Formula; System; Functional; Remark; Result
ligand loss from adsorbed Ir(cyclo[C(CH2CH2)CHCHCHCH])(chd) to give Ir(chd)* and cyclo[C(CH2CH2)CHCHCHCH]* on Ir(100); chd: 1,3-cyclohexadiene; harmonic transition-state theory on rev-vdW-DF2; "this method missed its lab check on barriers; an adsorbate's ring lies on the surface, and has nearly left its metal"; "base-10 logarithm of the forward reaction rate constant in s⁻¹ at 200 °C 5.6; base-10 logarithm of the forward reaction rate constant in s⁻¹ at 300 °C 6.9; base-10 logarithm of the forward reaction rate constant in s⁻¹ at 400 °C 7.8"
the reaction HF* → F* + H* on Co/Si-terminated CoSi2(110); -; harmonic transition-state theory on RPBE//rev-vdW-DF2; -; "base-10 logarithm of the forward reaction rate constant in s⁻¹ at 200 °C 6.8; base-10 logarithm of the forward reaction rate constant in s⁻¹ at 300 °C 7.6; base-10 logarithm of the forward reaction rate constant in s⁻¹ at 400 °C 8.1; log10 of the reverse rate constant in s⁻¹ at 300 °C, per site at unit coverages -0.2; log10 of the reactive sticking coefficient at 300 °C -6.0"
dissociation of adsorbed MoOCl4 into adsorbed MoOCl3 and Cl on Cl-precovered Mo(321) (7.2 Cl atoms per nm²); 1.11 nm² cell; harmonic transition-state theory on r²SCAN+rVV10//rev-vdW-DF2; "the same calculation in rev-vdW-DF2 missed its lab check on clean surfaces' barriers; an adsorbed state may be short-lived; it may split as it lands; the saddle has no imaginary mode on a rigid slab; the layer rearranges into a higher form than its reference, and a lower one may exist; may be too fast, as any rise to the separated fragments isn't counted"; "base-10 logarithm of the forward reaction rate constant in s⁻¹ at 200 °C 12.5; base-10 logarithm of the forward reaction rate constant in s⁻¹ at 300 °C 12.7; base-10 logarithm of the forward reaction rate constant in s⁻¹ at 400 °C 12.8"
the reaction Cu(dmap)2* + H* → Cu(dmap)* + Hdmap* on Al-terminated θ-CuAl2(001); Hdmap: 1-dimethylamino-2-propanol, dmap: 1-dimethylamino-2-propoxide; harmonic transition-state theory on rev-vdW-DF2; "this method missed its lab check on barriers; a bond is so stretched that an adsorbate may be little more than its pieces"; log10 of the forward rate constant in site⁻¹ s⁻¹ at 200 °C and unit coverages -0.3
AlH(CH3)2* → AlH(CH3)* + CH3* on Br-precovered, Al-terminated Al3Ti(110) (8.6 Br/nm²); 1.4 nm² cell; harmonic transition-state theory on r²SCAN+rVV10//rev-vdW-DF2; "the same calculation in rev-vdW-DF2 missed its lab check on clean surfaces' barriers; the surface itself rearranges; the layer rearranges into a lower form than its reference; an adsorbed state may be short-lived; the layer has a lower arrangement that the search missed; the barrier may be far too high, as the path may not begin at the reactant's lowest pose; counts from the reactant's rearranged layer; may include a further rebuilding of the surface; only an estimate, as no saddle converged"; "base-10 logarithm of the forward reaction rate constant in s⁻¹ at 200 °C -4.8; base-10 logarithm of the forward reaction rate constant in s⁻¹ at 300 °C -2.1; base-10 logarithm of the forward reaction rate constant in s⁻¹ at 400 °C -0.1"
reaction AlH2(Cp)* → AlH(Cp)* + H* on Al/Cu-terminated η2-CuAl(001) (axes b < c < a); -; harmonic transition-state theory on r²SCAN+rVV10//rev-vdW-DF2; "the same calculation in rev-vdW-DF2 missed its lab check on barriers; no saddle was found on the path"; "base-10 logarithm of the forward reaction rate constant in s⁻¹ at 200 °C 9.1; base-10 logarithm of the forward reaction rate constant in s⁻¹ at 300 °C 10.0; base-10 logarithm of the forward reaction rate constant in s⁻¹ at 400 °C 10.6; log10 of the reverse rate constant in s⁻¹ at 300 °C, per site at unit coverages 13.1; log10 of the reactive sticking coefficient at 300 °C 0.0"
reaction Ru(C2H5)Cp(CO)2* → RuCp(CO)2* + C2H5* on Ru(0001) precovered with 5.0 O per nm²; 1.59 nm² cell; harmonic transition-state theory on RPBE//rev-vdW-DF2; "the barrier may be too high, as the path starts above the reactants' lowest state; may be too fast, as any rise to the separated fragments isn't counted; the reactant is unbound in this method, so this means little"; base-10 logarithm of the forward reaction rate constant in s⁻¹ at 200 °C 3.1
the reaction SiHCl3* → SiHCl2* + Cl* on Ru/Si-terminated CsCl-type RuSi(110) precovered with 2.1 tmm per nm²; 0.97 nm² cell, tmm: trimethylenemethane; harmonic transition-state theory on optB88-vdW//rev-vdW-DF2; "the same calculation in rev-vdW-DF2 missed its lab check on clean surfaces' barriers; it may split as it lands"; "base-10 logarithm of the forward reaction rate constant in s⁻¹ at 200 °C 4.4; base-10 logarithm of the forward reaction rate constant in s⁻¹ at 300 °C 5.7; base-10 logarithm of the forward reaction rate constant in s⁻¹ at 400 °C 6.6"
reaction Ru(chd)(CO)3* → Ru(cyclo[CH2CHCHCHCHCH])(CO)3* + H* on Al-terminated RuAl(100) precovered with 4.3 C2H5 per nm²; 1.61 nm² cell, chd: 1,3-cyclohexadiene; harmonic transition-state theory on optB88-vdW//rev-vdW-DF2; "the same calculation in rev-vdW-DF2 missed its lab check on clean surfaces' barriers; the barrier may be too high, as the path starts above the reactants' lowest state; no saddle was found on the path; may be too fast, as any rise to the separated fragments isn't counted"; "base-10 logarithm of the forward reaction rate constant in s⁻¹ at 200 °C -8.2; base-10 logarithm of the forward reaction rate constant in s⁻¹ at 300 °C -4.6; base-10 logarithm of the forward reaction rate constant in s⁻¹ at 400 °C -2.1; log10(s_r) at 300 °C, with s_r the reactive sticking coefficient without blocking by the layer -15.3"
hexagonal MoSi2(10-11) surface reaction SiH4(ad) + I(ad) → SiH3(ad) + HI(ad) (Si termination); -; harmonic transition-state theory on RPBE//rev-vdW-DF2; "the surface itself rearranges; only an estimate, as no saddle converged"; "log10 of the forward rate constant in site⁻¹ s⁻¹ at 200 °C and unit coverages -4.5; log10 of the forward rate constant in site⁻¹ s⁻¹ at 300 °C and unit coverages -1.8; log10 of the forward rate constant in site⁻¹ s⁻¹ at 400 °C and unit coverages 0.1; log10 of the reverse rate constant in s⁻¹ at 300 °C, per site at unit coverages 5.0"
I atom transfer from adsorbed SiF3I to the Si-terminated Mo5Si3(110) surface, leaving SiF3*; -; harmonic transition-state theory on optB88-vdW//rev-vdW-DF2; the same calculation in rev-vdW-DF2 missed its lab check on barriers; "base-10 logarithm of the forward reaction rate constant in s⁻¹ at 200 °C 10.9; base-10 logarithm of the forward reaction rate constant in s⁻¹ at 300 °C 11.2; base-10 logarithm of the forward reaction rate constant in s⁻¹ at 400 °C 11.4; log10 of the reverse rate constant in s⁻¹ at 300 °C, per site at unit coverages -4.7; log10 of the reactive sticking coefficient at 300 °C -1.8"
the reaction Hf(CH3OH)(MeCp)2N* → Hf(MeCp)2N* + CH3OH* on Hf/N-terminated HfN(100); -; harmonic transition-state theory on r²SCAN+rVV10//rev-vdW-DF2; the same calculation in rev-vdW-DF2 missed its lab check on barriers; "base-10 logarithm of the forward reaction rate constant in s⁻¹ at 200 °C 11.6; base-10 logarithm of the forward reaction rate constant in s⁻¹ at 300 °C 11.7; base-10 logarithm of the forward reaction rate constant in s⁻¹ at 400 °C 11.8"
reaction AlH3(N(CH3)3)* → AlH2(N(CH3)3)* + H* on Al/Rh-terminated RhAl(110) precovered with 5.9 Cl per nm²; 1.01 nm² cell; harmonic transition-state theory on rev-vdW-DF2; "this method missed its lab check on clean surfaces' barriers; the layer rearranges into a higher form than its reference, and a lower one may exist; may be too fast, as any rise to the separated fragments isn't counted"; "base-10 logarithm of the forward reaction rate constant in s⁻¹ at 200 °C 11.7; base-10 logarithm of the forward reaction rate constant in s⁻¹ at 300 °C 12.0; base-10 logarithm of the forward reaction rate constant in s⁻¹ at 400 °C 12.1; log10(s_r) at 300 °C, with s_r the reactive sticking coefficient without blocking by the layer 0.0"
the reaction Ti(N(CH3)2)3(Cp)* → Ti(CH3NCH2)(N(CH3)2)2(Cp)* + H* on Si-terminated C54-TiSi2(111) precovered with 2.8 (Cp) per nm²; 1.82 nm² cell; harmonic transition-state theory on r²SCAN+rVV10//rev-vdW-DF2; "the same calculation in rev-vdW-DF2 missed its lab check on clean surfaces' barriers; may be too fast, as any rise to the separated fragments isn't counted"; "base-10 logarithm of the forward reaction rate constant in s⁻¹ at 200 °C 0.9; base-10 logarithm of the forward reaction rate constant in s⁻¹ at 300 °C 2.7; base-10 logarithm of the forward reaction rate constant in s⁻¹ at 400 °C 4.0; log10(s_r) at 300 °C, with s_r the reactive sticking coefficient without blocking by the layer -9.2"
the reaction Si3H8* + Br* → SiH3SiH2SiH2* + HBr* on Si-terminated NbSi2(10-12) precovered with 6.5 Br per nm²; 1.53 nm² cell; harmonic transition-state theory on r²SCAN+rVV10//rev-vdW-DF2; "the same calculation in rev-vdW-DF2 missed its lab check on clean surfaces' barriers; the surface itself rearranges; an adsorbed state may be short-lived; the layer rearranges into a higher form than its reference, and a lower one may exist; only an estimate, as no saddle converged"; "log10 of the forward rate constant in site⁻¹ s⁻¹ at 200 °C and unit coverages -11.4; log10 of the forward rate constant in site⁻¹ s⁻¹ at 300 °C and unit coverages -7.4; log10 of the forward rate constant in site⁻¹ s⁻¹ at 400 °C and unit coverages -4.6; log10 of the reverse rate constant in s⁻¹ at 300 °C, per site at unit coverages -2.8"
reaction Rh(MeCp)* + O* → Rh(cyclo[C(CH2)CHCHCHCH])* + OH* on Rh(100); -; harmonic transition-state theory on r²SCAN+rVV10//rev-vdW-DF2; "the same calculation in rev-vdW-DF2 missed its lab check on barriers; a ligand is bound by another atom than usual; an adsorbate's ring lies on the surface, and has nearly left its metal; the barrier may be far too high, as the path may not begin at the reactant's lowest pose"; "log10 of the forward rate constant in site⁻¹ s⁻¹ at 200 °C and unit coverages 0.0; log10 of the forward rate constant in site⁻¹ s⁻¹ at 300 °C and unit coverages 2.1; log10 of the forward rate constant in site⁻¹ s⁻¹ at 400 °C and unit coverages 3.6"
conversion of Ta(CH3)NCl2* + H* to TaNCl2* + CH4* on the N termination of ε-TaN(10-11); -; harmonic transition-state theory on optB88-vdW//rev-vdW-DF2; the same calculation in rev-vdW-DF2 missed its lab check on barriers; "log10 of the forward rate constant in site⁻¹ s⁻¹ at 200 °C and unit coverages -5.7; log10 of the forward rate constant in site⁻¹ s⁻¹ at 300 °C and unit coverages -2.5; log10 of the forward rate constant in site⁻¹ s⁻¹ at 400 °C and unit coverages -0.2; log10 of the reverse rate constant in s⁻¹ at 300 °C, per site at unit coverages 0.4"
H loss from CH3OH* to give CH2OH* and H* on the Si-terminated (210) facet of HfSi (axis convention b < c < a); -; harmonic transition-state theory on RPBE//rev-vdW-DF2; -; "base-10 logarithm of the forward reaction rate constant in s⁻¹ at 200 °C -2.4; base-10 logarithm of the forward reaction rate constant in s⁻¹ at 300 °C 0.1; base-10 logarithm of the forward reaction rate constant in s⁻¹ at 400 °C 1.9; log10 of the reverse rate constant in s⁻¹ at 300 °C, per site at unit coverages 8.2; log10 of the reactive sticking coefficient at 300 °C -11.1"
Ni(PF3)4* → Ni(PF3)3* + PF3* over NiSi(111) terminated by Ni and Si, CH3 precoverage 3.9 nm⁻²; 1.54 nm² cell; harmonic transition-state theory on optB88-vdW//rev-vdW-DF2; "the same calculation in rev-vdW-DF2 missed its lab check on clean surfaces' barriers; the barrier may be too high, as the path starts above the reactants' lowest state; may be too fast, as any rise to the separated fragments isn't counted"; "base-10 logarithm of the forward reaction rate constant in s⁻¹ at 200 °C -1.9; base-10 logarithm of the forward reaction rate constant in s⁻¹ at 300 °C 0.4; base-10 logarithm of the forward reaction rate constant in s⁻¹ at 400 °C 2.1; log10(s_r) at 300 °C, with s_r the reactive sticking coefficient without blocking by the layer -10.7"
the reaction Ti(C6H6)2* → Ti(C6H6)* + C6H6* on N/Ti-terminated TiN(100); -; harmonic transition-state theory on RPBE//rev-vdW-DF2; "the path may rise further; only an estimate, as no saddle converged; the reactant is unbound in this method, so this means little"; "base-10 logarithm of the forward reaction rate constant in s⁻¹ at 200 °C -5.3; base-10 logarithm of the forward reaction rate constant in s⁻¹ at 300 °C -1.9; base-10 logarithm of the forward reaction rate constant in s⁻¹ at 400 °C 0.4"
surface reaction cyclo[CH2CH2CHCHCH](ads) → CpH(ads) + H(ads) on Ni2Al3(10-11) with Al termination; -; harmonic transition-state theory on r²SCAN+rVV10//rev-vdW-DF2; the same calculation in rev-vdW-DF2 missed its lab check on barriers; "base-10 logarithm of the forward reaction rate constant in s⁻¹ at 200 °C 2.3; base-10 logarithm of the forward reaction rate constant in s⁻¹ at 300 °C 4.2; base-10 logarithm of the forward reaction rate constant in s⁻¹ at 400 °C 5.6; log10 of the reverse rate constant in s⁻¹ at 300 °C, per site at unit coverages 2.4"
reaction Al(CH3)3Cl* + ZrCpCl2* → Zr(CH3)CpCl2* + Al(CH3)2Cl* on Al-terminated D023-ZrAl3(110); -; harmonic transition-state theory on r²SCAN+rVV10//rev-vdW-DF2; the same calculation in rev-vdW-DF2 missed its lab check on barriers; "log10 of the forward rate constant in site⁻¹ s⁻¹ at 200 °C and unit coverages 0.1; log10 of the forward rate constant in site⁻¹ s⁻¹ at 300 °C and unit coverages 2.2; log10 of the forward rate constant in site⁻¹ s⁻¹ at 400 °C and unit coverages 3.6; log10 of the reverse rate constant in s⁻¹ at 300 °C, per site at unit coverages 1.2"
reaction Al(CH3)2Cl* → Al(CH3)2* + Cl* on Al-terminated γ-TiAl(110) precovered with 17.5 Al per nm²; 1.37 nm² cell; harmonic transition-state theory on r²SCAN+rVV10//rev-vdW-DF2; "the same calculation in rev-vdW-DF2 missed its lab check on clean surfaces' barriers; an adsorbed state may be short-lived; the slab's lower magnetic state isn't used; may be too fast, as any rise to the separated fragments isn't counted"; "base-10 logarithm of the forward reaction rate constant in s⁻¹ at 200 °C 9.8; base-10 logarithm of the forward reaction rate constant in s⁻¹ at 300 °C 10.5; base-10 logarithm of the forward reaction rate constant in s⁻¹ at 400 °C 11.0"
SiH3CH3* scission to SiH2CH3* + H* on Si-terminated RhSi (011) (MnP structure type, axis convention b < a < c) precovered by 10.1 F nm⁻²; 1.58 nm² cell; harmonic transition-state theory on RPBE//rev-vdW-DF2; "the surface itself rearranges; the layer rearranges into a lower form than its reference; the layer has a lower arrangement that the search missed; counts from the reactant's rearranged layer; may include a further rebuilding of the surface; the barrier may be too low, as DFT didn't follow the whole path; the reactant is unbound in this method, so this means little"; "base-10 logarithm of the forward reaction rate constant in s⁻¹ at 200 °C 9.1; base-10 logarithm of the forward reaction rate constant in s⁻¹ at 300 °C 9.6; base-10 logarithm of the forward reaction rate constant in s⁻¹ at 400 °C 10.0"